Computed values

Calculations on the (001) rutile HfO2 surface (slab thickness = 4.8 Å) with PBEsol yield a surface energy of 2.44 J/m^2.
Calculations on the (001) cubic Te surface (Pm-3m) (slab thickness = 12.8 Å) with LDA (remark: doubtful: it includes the strain energy of another functional's geometry) yield a surface energy of 0.29 J/m^2.
Calculations on the (0001) surface of Ta2WCo9 (R-3m) (18.4 Å film) with MACE-MPA-0 (machine-learned potential) yield a surface energy of 2.56 J/m^2.
Calculations on the (11-20) surface of Al2Ni (P-3m1) (9.7 Å film) with PBE yield a surface energy of 1.42 J/m^2.